According to transition-state theory on optB88-vdW//r2SCAN+rVV10, butanoic acid adsorbed on clean (110) surface of tungsten (cell footprint 1.13 nm², gas pressure set to 10 Pa) (remark: not checked against measurements; the adsorbed molecule has a nearly broken bond) has a log10 of the equilibrium fractional coverage by the intact molecule, ignoring reactions (250 °C) of 0.0.